Simulation summary

Bi2SbAsSe3Te3 (Pm) | r2SCAN+rVV10 (remark: doubtful: it includes the strain energy of another functional's geometry) | energy of mixing from Bi2Sb2Se3Te3 and Bi2As2Se3Te3 in the Pm structure: -9.050 meV/atom